Computed values

Within HSE06 + transition-state theory with a kT/h prefactor, a Ge-centred dangling bond with O₂Ge back-bonds near the interface of GeO$_{2}$ on Ge(001), model #2 (1.1 Å into the amorphous GeO2 from interface 1, total charge 0, reaction: Ge-H + H′2 → Ge-H′ + HH′) (remark: one path at one site in one model; not checked against measurements) is found to have a log10 of the zero-point-corrected forward rate per second (at 125 °C) of -21.8, a log10 of the zero-point-corrected forward rate per second (at 400 °C) of -7.4, a log10 of the zero-point-corrected reverse rate per second (at 125 °C) of -15.2 and a log10 of the zero-point-corrected reverse rate per second (at 400 °C) of -3.5.